Computed values

## monoclinic zirconia, Ru-for-Zr substitution, charge +2, spin 1, about C1 symmetry, nucleus: Ru with 7 O at 1.84 to 2.15 Å, part of the defect and with the most spin
HSE06 results
remark: not checked against measurements; the ground state is unsure
quadrupole coupling eQVzz/h of ¹⁰¹Ru: 111 MHz
field-gradient asymmetry η: 0.12